Formula	Symmetry	Method	Remark	Result
C26H28Cl2CuN4O8	P-1	r²SCAN+rVV10 shifted to the HSE06 gap	-	refractive index at long wavelengths 1.72; electronic permittivity 2.97; refractive index at 589 nm 1.75; birefringence at long wavelengths 0.240; birefringence at 589 nm 0.264; Abbe number 31
C6H8O4Zn	P-1	r²SCAN + spin-orbit coupling	-	r2SCAN gap with the coupling 5.62 eV
Rb3K3SrI8	R-3m	r²SCAN+rVV10	-	hole mass (in the ab plane) 3.0 m_e; hole mass (along c) 4.1 m_e
MgCo2Ga	P4/mmm	r2SCAN	-	permittivity at 633 nm (ε1) 2.1; permittivity at 633 nm (ε2) 19
CaPtSi2	Cmcm	r2SCAN	-	interband ε2 (0.5 eV) 25; interband ε2 (0.75 eV) 27; interband ε2 (1 eV) 29; interband ε2 (1.25 eV) 26; interband ε2 (1.5 eV) 20; interband ε2 (2 eV) 13
AgBr6O2Os2	Cm	r²SCAN+rVV10	-	width of hyperbolic range 0.71 eV; mean interband ε2 from 800 to 2500 nm 4.1
Au4IrZn5	P4/mmm	r2SCAN	-	electrons per atom (filled shells, Ir 5d) 8.5; band centre from the Fermi level (filled shells, Ir 5d) -2.52 eV; electrons per atom (filled shells, Au 5d) 9.8; band centre from the Fermi level (filled shells, Au 5d) -5.14 eV; electrons per atom (filled shells, Zn 3d) 10; band centre from the Fermi level (filled shells, Zn 3d) -7.72 eV
Ba3BiP	Pnma	r²SCAN+rVV10	-	volume 43.2 Å³/atom
Cu2InMn	Fm-3m	r2SCAN	-	reflectance (450 nm) 37 %; reflectance (550 nm) 33 %; reflectance (633 nm) 67 %; reflectance (650 nm) 70 %
Cs4F7Y	C2/m	r2SCAN	-	distance to the next valence band 0.00 eV
K3Tb2TmSe6	C2/m	r²SCAN+rVV10	4f levels left out	energy above hull 1 meV/atom; density 5.27 g/cm³
ErMoO6Sr2	P2_1/c	r²SCAN+U	-	electron effective mass 1.00 m_e
Ag2La3Zn	P4/mmm	r2SCAN	-	states at the Fermi level per eV per atom of its element (La 5d) 1.13; states at the Fermi level per eV per atom of its element (La 4f) 0.11; states at the Fermi level per eV per atom of its element (Ag 4d) 0.068; states at the Fermi level per eV per atom of its element (Zn 3d) 0.021
Cu4MnZr	F-43m	r2SCAN	-	magnetisation 0.55 T; spin polarisation at Fermi level -16 %
Au2PtSn8	C2/m	r2SCAN	-	electrons per atom (filled shells, Pt 5d) 9.0; band centre from the Fermi level (filled shells, Pt 5d) -3.85 eV; electrons per atom (filled shells, Au 5d) 9.6; band centre from the Fermi level (filled shells, Au 5d) -5.21 eV; electrons per atom (filled shells, Sn 5s) 1.6; band centre from the Fermi level (filled shells, Sn 5s) -7.01 eV
La6P5	C2/m	r²SCAN+rVV10	-	electrons per atom (filled shells, La 5d) 2.0; electrons per atom (filled shells, La 4f) 0.1; band centre from the Fermi level (filled shells, La 4f) -2.09 eV; electrons per atom (filled shells, P 3p) 3.8; band centre from the Fermi level (filled shells, P 3p) -2.41 eV